First-principles data

With r2SCAN with the gap of HSE06, with independent particles, we obtain for Mg3Al2N4 (space group C2/c) a n_max at 532 nm of 2.14. With r2SCAN with the gap of HSE06, with independent particles, we obtain for hafnon (HfSiO4) a n_max at 532 nm of 1.92. Calculations on W3Sr5O14 (space group Cc) with r2SCAN with the gap of HSE06, with independent particles yield a n_max at 532 nm of 2.14. Calculations on Al2GaN3 (space group Cmc21) with r2SCAN with the gap of HSE06, with independent particles yield a n_max at 532 nm of 2.14.